GaAlBAs$_3$ (space group P3m1, No. 156), -1.5% (0001) biaxial strain; PBEsol+SOC; calculated E$_{gap}$ 0.3 eV
Mg3BN3 (space group P4/mmm), -2% biaxial strain in the (001) plane; HSE06; calculated E$_{gap}$ 1.5 eV
V$_2$MoRh (space group Fm-3m, No. 225); r²SCAN; calculated E$_{gap}$ 0.0 eV
L12 Ni$_3$Fe, uniaxial strain ∥ [110]: -3%, transverse dimensions constant; HSE06; calculated E$_{gap}$ 0.0 eV